First-principles data

Task: estimate the r2SCAN solubilities by mass action, with pair-diffusion equations result for Ga-doped Ge wafer (5×10¹⁷ at./cm³) with a 80 nm P-doped surface layer (2×10²⁰ at./cm³) after thermal processing at 650 °C for 1300 sec.
Answer: active dopant conc. (surface) 3.53 10¹⁹ cm⁻³

Task: estimate the r2SCAN solubility by mass action in a pair-diffusion simulation result for 60 nm of Si with 4×10²⁰ cm⁻³ As on 5×10¹⁸ cm⁻³ B, after 5 s at 1150 °C with 1.6 times the interstitials.
Answer: active dopant conc. (surface) 15.1 10¹⁹ cm⁻³